Simulation summary

According to PBEsol ΔSCF on r2SCAN+rVV10 geometries, a Si atom (in C3H9Si; bonded to 3 C, and to O of the surface) of reacted SiMe3Cl (split into C3H9Si (on O) and Cl (on Zn)) on hydroxylated wurtzite ZnO(0001), with 5.6 bridging OH per nm² (coverage 0.92 per nm²) (remark: not checked against measurements; the slab has an unscreened polarization field; other products may be lower) has a core-level shift (CLS) of Si 2p3/2 relative to the Si atom with 3 C and one Cl as nearest neighbors in the free Me3SiCl molecule of -3.38 eV.
According to r2SCAN on r2SCAN+rVV10 geometries, a surface In atom (bonded to 5 O, and to O of the adsorbate; 0.9 Å below the adsorbate-free surface's top heavy atom; one of 2 alike) beside reacted acetylacetone (enol) (split into C5H7O2 (on In) and H (on O)) on In$_{2}$O$_{3}$(111) (bixbyite, clean surface) (surface coverage 0.56 nm⁻²) (remark: other products may be lower) has a Bader effective charge of indium in the ground state of 1.95 e, a Bader atomic charge q(In) in the core-hole final state, hole charge counted of 2.40 e and a CLS_max − CLS_min for In 3d5/2 over like atoms (initial state) of 0.12 eV.
At the r2SCAN-D4//ωB97X-D3(BJ) level, dissociative electron attachment to gas-phase (CF$_{3}$)$_{2}$CO producing CF$_{3}$CO⁻ and CF$_{3}$ (parent molecule: hexafluoroacetone) (remark: not checked against measurements) shows a 0 K thermochemical limit for the reaction of 1.87 eV.
At the harmonic transition-state theory on r2SCAN+rVV10//rev-vdW-DF2 level, *HCO → *CH + *O over Rh(111) (remark: the same calculation in rev-vdW-DF2 missed its lab check on barriers; the slab's lower magnetic state isn't used) shows a base-10 logarithm of the forward reaction rate constant in s⁻¹ at 200 °C of -0.9, a base-10 logarithm of the forward reaction rate constant in s⁻¹ at 300 °C of 1.5, a base-10 logarithm of the forward reaction rate constant in s⁻¹ at 400 °C of 3.2 and a log10 of the backward rate constant in site⁻¹ s⁻¹ at 300 °C and unit coverages of -2.9.
According to DFT (LDA), Hf-substituted anatase TiO$_{2}$ (5 Hf on Ti sites per 8 formula units) (space group P2, single quasi-random configuration, relaxed stress-free cell, referred to ideal anatase axes with a ≤ b) (remark: not checked against measurements) has a cell length a of 3.872 Å, a b-axis length of 3.872 Å, a unit cell parameter c of 10.148 Å, a V/f.u. of 38.03 Å³ and a greatest deviation of any interaxial angle from 90° of 0.2 deg.
According to harmonic transition-state theory on r2SCAN+rVV10//rev-vdW-DF2, the reaction SiCl2* → SiCl* + Cl* on Si-terminated ZrSi2(021) (axes c < a < b) (remark: the same calculation in rev-vdW-DF2 missed its lab check on barriers; the saddle is mainly another motion than the bond's breaking) has a base-10 logarithm of the forward reaction rate constant in s⁻¹ at 200 °C of 8.7, a base-10 logarithm of the forward reaction rate constant in s⁻¹ at 300 °C of 9.3, a base-10 logarithm of the forward reaction rate constant in s⁻¹ at 400 °C of 9.8, a log10 of the backward rate constant in site⁻¹ s⁻¹ at 300 °C and unit coverages of 1.7 and a common logarithm of the reaction probability per molecule striking the surface from the gas at 300 °C of 0.0.
According to DFT (r2SCAN), the H$_{\mathrm{i}}$–B$_{\mathrm{Al}}$ pair in AlN (defect charge of -1) (remark: such values missed their lab check, which had only other elements) has an initial-state Al 2p BE shift vs. the perfect crystal (avg. of 2 atoms, 2.1 Å from defect center) of -0.34 eV, an initial-state Al 2p BE shift vs. the perfect crystal (avg. of 2 atoms, 2.6 Å from defect center) of -0.32 eV, an initial-state shift in Al 2p core-electron binding energy (ΔCEBE) from its perfect-crystal value, for a single atom 3.1 Å from the defect center of -0.32 eV, an initial-state Al 2p BE shift vs. the perfect crystal (avg. of 2 atoms, 3.3 Å from defect center) of -0.38 eV, an Al 2p BE(defective) − BE(pristine), initial state only, 2-atom mean for the lower-valued of 2 kinds of site at 4.3 Å from the defect centre of -1.01 eV and an initial-state Al 2p core-level binding energy shift relative to the pristine crystal for an atom 4.3 Å from the defect center (higher value of 2 inequivalent site types at that distance) of -0.95 eV.
According to ωB97X-D3(BJ), gaseous Ti(SiH3)(OMe)3⁻ (doublet, anion of: trimethoxo(silyl)titanium) has a zero-point energy E$_{ZP}$ of 3.978 eV.
At the DFT (r2SCAN) level, Sn at the Σ3 (111)[1-10] symmetric tilt grain boundary in bcc Mo (substituting on the most open Mo site, one solute atom per 0.69 nm²) (remark: this method missed its lab check) shows an E$_{seg}$ relative to a substitutional site in bulk Mo (negative if bound) of -1.13 eV.
At the r2SCAN on HSE06 geometries level, Se$_{\mathrm{O}}$ in quartz (SiO$_{2}$) [P3$_{2}$21] (charge +1, spin 1/2, about C1 symmetry, nucleus: Se with 2 Si at 2.28 to 2.30 Å, part of the defect and with the most spin) (remark: the isotropic part lacks core polarization; in a test radical the isotropic part was over 25% off the all-electron value) shows an A$_{iso}$(⁷⁷Se) of 15.5 MHz and a ⁷⁷Se anisotropic HFCC A$_{dip}$ (A∥ = A$_{iso}$ + 2A_dip) of 419 MHz.
At the HSE06+rVV10 on r2SCAN+rVV10 geometries level, one magnesium atom on an unsupported, defect-free monolayer of 1H-MoSe$_{2}$ (remark: not checked against measurements; the saddle is unconfirmed; assumes that the spin changes freely) shows an out-of-plane migration barrier through the layer from the landing site of 2.90 eV.
According to B2GP-PLYP-D3(BJ)//ωB97X-D3(BJ), the gas-phase dissociative electron attachment e⁻ + Zr(OMe)3(SMe) → Zr(OMe)3 + SMe⁻ (remark: not checked against measurements) has a 0 K thermochemical limit for the reaction of 1.99 eV.
According to optB88-vdW//rev-vdW-DF2, Ir(Me-amd)(CO) adsorbed on Si-terminated IrSi(011) (axes b < a < c) (Me-amd: N,N'-dimethylacetamidinate) (remark: the same calculation in rev-vdW-DF2 missed its lab check) has an E$_{form}$ (ref. Ir(s), CH$_{4}$(g), NH$_{3}$(g), H$_{2}$O(g), H$_{2}$(g)) of 3.76 eV.
At the DLPNO-CCSD(T)/CBS//B3LYP-D4 plus ωB97M-V/SMD solvation level, the aqueous cleavage of the Si-N bond of SiH(NH2)2-NHSiH3 (a cluster model of hydrogen-rich nitride or polysilazane) by OH⁻ (3 further explicit waters, etchant at 1 mol/L, associative path) (remark: this method missed its lab check) shows a Gibbs free energy of the product complex relative to the separated reactants at 25 °C of -25.9 kJ mol⁻¹.
According to DD-r2SCAN, the F$_{\mathrm{i}}$–Ge$_{\mathrm{Zr}}$ pair in baddeleyite (ZrO$_{2}$) (energetically preferred configuration in each charge state) (remark: not checked against measurements) has a minimum principal component of the elastic dipole tensor, charge state -3, Fermi level at the valence band maximum (positive for expansion) of 11.7 eV, an intermediate principal component of the defect elastic dipole in charge state -3, Fermi energy at the valence-band maximum, positive for a defect that expands the host of 18.1 eV and a maximum eigenvalue of the elastic dipole tensor P$_{ij}$ for q = -3 and E$_{F}$ = E$_{VBM}$ (positive = expansive) of 28.1 eV.
According to HSE06 on r2SCAN geometries, an O atom (bonded to 1 In, 1 Ga and 1 Zn; 4.00 Å from the defect) at an O vacancy (charge +2; the missing O was bonded to 1 In and 2 Zn; nearest metals Zn at 1.9 Å, Zn at 2.3 Å, In at 2.4 Å, Zn at 3.3 Å and In at 3.3 Å) in amorphous InGaZnO4 (cooled at 270 K/ps) (remark: such values missed their lab check; a learned potential made the glass) has a C_Q (e²qQ/h) of ¹⁷O of 6.56 MHz.